Simulation summary

Calculations on the B2Ru3Y(10-11) surface (#191) with r²SCAN+rVV10 yield a work function of 4.18 eV.
Calculations on the N2Ti5(310) surface (#15) with r2SCAN yield a work function of 3.66 eV.
With r2SCAN, we obtain for the N6NbTa3Zr(11-22) surface (#182) a work function of 4.04 eV.
Calculations on the HfS2Sr(0001) surface (#194) with r2SCAN yield a work function of 3.06 eV.
Calculations on the scandium monosilicide(110) surface (#141) with r2SCAN yield a work function of 4.02 eV.
With r2SCAN, we obtain for the Ni3Rh8(100) surface (#12) a work function of 4.73 eV.
With r2SCAN, we obtain for the As2CaPd4(201) surface (#136) a work function of 4.26 eV.
With r2SCAN, we obtain for the Cr2Zr(301) surface (#141) a work function of 3.56 eV.